Formula  Space group  Method  Energy of formation [eV per atom]  observed
Sm2O2(SO4)  #15  r2SCAN  -2.94  -
CaO2  #15  r2SCAN  -2.16  CaO2 (I4/mmm): formation enthalpy = -659.4 kJ/mol (298 K)
Y2Co2I  #65  r2SCAN  -0.35  -
FeOCl-type ZrNCl  -  r2SCAN+D4  -2.14  -
C15 ZrFe2  -  r2SCAN  -0.20  formation enthalpy = -75 kJ/mol
TiHg  #129  r2SCAN+rVV10  -0.07  -
Pb2GaF7  #2  r2SCAN  -2.71  -
Li6SnGe2O9  C2/m  r2SCAN  -2.10  -